{"compound": "ordered In0.75Ga0.25P0.5As0.5", "space_group": "#8", "system": "+1.5% biaxial strain in the (001) plane", "method": "PET-OMAD-S (machine-learned potential)", "atomic volume [Å3/atom]": 26}
{"compound": "cinnabar (HgS)", "space_group": "P3221", "method": "PBE+D3(BJ)", "direction-averaged hole mass mh (harmonic mean) [m₀]": 1.008}
{"compound": "Sn2ZnCd3SSe5", "space_group": "P3m1", "method": "PET-OMAD-S (machine-learned potential)", "lowest zone-centre optic mode frequency (negative when imaginary) [cm^-1]": -30.83}
{"compound": "ordered In0.5Ga0.5S", "space_group": "#123", "method": "GGA-PBE", "remark": "without LO-TO splitting", "highest phonon wavenumber at q = 0 (without LO–TO splitting) [cm^-1]": 231}